formula & symmetry & system & method & remark & result \\
\hline
Ba2In2O5 & Ima2 & - & DFT-PBEsol & doubtful & hole mass (harmonic mean over directions) 0.701 m_e \\
CClN & #107 & at 1.5 GPa & rVV10 & - & hole mass (harmonic mean over directions) 1.323 m_e; elastic constant C11 15.80 GPa; elastic constant C12 21.11 GPa; elastic constant C13 5.61 GPa; elastic constant C33 96.05 GPa \\
La$_2$O$_5$Si & #15 & (001) biaxial strain, ε = +1.5% & r²SCAN+SOC & - & hole mass (harmonic mean over directions) 2.199 m_e; energy relative to the unstrained cell 3.232 meV/atom; mean in-plane stress, positive in tension 2.153 GPa \\
BaBi2O6 & P-31m & - & TASK & doubtful & hole mass (harmonic mean over directions) 2.273 m_e \\
AsRb$_3$S$_4$ & #217 & - & v2-sregTM & - & hole mass (harmonic mean over directions) 1.926 m_e \\
Cs2ScI5 & P4/mmm & - & DFT (LDA) & doubtful & hole mass (harmonic mean over directions) 0.921 m_e \\
C$_8$H$_5$ClN$_4$ & #2 & +1% (001) biaxial strain, out-of-plane dimension fixed & DFT-r2SCAN & doubtful: a control may not isolate what it is meant to, or may not be quite as described & hole mass (harmonic mean over directions) 2.193 m_e \\
Mg2Zn4Se5Te & Cm & +2% biaxial strain in the (100) plane, other dimensions held & DFT-PBEsol & - & hole mass (harmonic mean over directions) 0.308 m_e; energy relative to the unstrained cell 7.167 meV/atom; mean in-plane stress, positive in tension 2.367 GPa \\
C$_{16}$H$_{10}$CdN$_4$O$_2$ & #2 & - & r²SCAN+D3(BJ) & - & hole mass (harmonic mean over directions) 2.264 m_e \\
Ba2GaTaO6 & Fm-3m & - & DFT-PBEsol & doubtful & hole mass (harmonic mean over directions) 1.258 m_e \\
C$_6$H$_8$Cl$_2$N$_2$Ni & #13 & - & rVV10 & doubtful & hole mass (harmonic mean over directions) 2.396 m_e \\
YBiIn2O6 & P-6m2 & - & DFT-r2SCAN & - & hole mass (harmonic mean over directions) 1.794 m_e \\
CaO$_9$Pb$_2$Zr$_3$ & #65 & at 4.5 GPa & DFT-r2SCAN & - & hole mass (harmonic mean over directions) 1.662 m_e \\
C$_4$H$_4$N$_6$S$_2$ & #15 & at 8 GPa & r²SCAN+D3(BJ) & - & hole mass (harmonic mean over directions) 1.859 m_e \\
O$_9$PbTi$_4$ & #5 & - & SG4 & doubtful & hole mass (harmonic mean over directions) 3.167 m_e \\
Ba$_2$HfS$_4$ & #55 & - & DFT-PBEsol & - & hole mass (harmonic mean over directions) 0.564 m_e; shear modulus (Hill average) 27.04 GPa; Young's modulus (Hill average) 69.02 GPa; Poisson's ratio (Hill average) 0.276; longitudinal speed of sound in a polycrystal 4.097 km/s \\
KOTl & #12 & +0.8% [100] uniaxial strain & vdW-DF & - & hole mass (harmonic mean over directions) 2.003 m_e; energy relative to the unstrained cell 0.130 meV/atom; uniaxial stress, positive in tension 0.198 GPa \\
BeCu2ZrS4 & I-42m & - & DFT-PBEsol & doubtful & hole mass (harmonic mean over directions) 1.012 m_e \\
CsCl-type MgO & - & at 16 GPa & DFT-PBEsol & - & hole mass (harmonic mean over directions) 1.079 m_e \\
As$_2$In$_3$KSe$_2$ & #115 & - & DFT-r2SCAN & - & hole mass (harmonic mean over directions) 0.573 m_e \\
C$_3$InLuN$_6$ & #146 & - & DFT-r2SCAN & - & hole mass (harmonic mean over directions) 1.436 m_e; median energy of the optical transitions 7.188 eV \\
C$_6$H$_6$N$_2$O$_4$Se & #9 & - & rVV10 & doubtful & hole mass (harmonic mean over directions) 2.716 m_e \\
O$_{10}$Sr$_4$Zr$_3$ & #139 & +1% [100] uniaxial strain & DFT-r2SCAN & - & hole mass (harmonic mean over directions) 1.409 m_e; energy relative to the unstrained cell 1.152 meV/atom; uniaxial stress, positive in tension 2.635 GPa \\
LiCaBN2 & I-4m2 & - & r²SCAN+rVV10 & doubtful & hole mass (harmonic mean over directions) 3.334 m_e \\
C2H6Hg & P21/c & at 1 GPa & rev-vdW-DF2 & doubtful & hole mass (harmonic mean over directions) 1.779 m_e \\
B2CO & I-42d & - & DFT-PBEsol & - & hole mass (harmonic mean over directions) 0.681 m_e \\
Al$_2$O$_5$Si & #58 & at 8 GPa & DFT-PBEsol & - & hole mass (harmonic mean over directions) 3.102 m_e; median energy of the optical transitions 12.96 eV \\
C$_9$H$_6$AuClN$_3$PS$_3$ & #2 & - & rVV10 & - & hole mass (harmonic mean over directions) 1.933 m_e \\
CaO$_3$Te & #14 & - & DFT-r2SCAN & - & hole mass (harmonic mean over directions) 3.400 m_e \\
OSn & #31 & - & rev-vdW-DF2 & - & hole mass (harmonic mean over directions) 0.884 m_e \\
C14H12Br4 & P-1 & at 1 GPa & rVV10 & - & hole mass (harmonic mean over directions) 1.256 m_e \\
CdInLiSe$_3$ & #8 & +3% (010) biaxial strain, out-of-plane dimension fixed & PBEsol+D3(BJ) & doubtful & hole mass (harmonic mean over directions) 0.423 m_e \\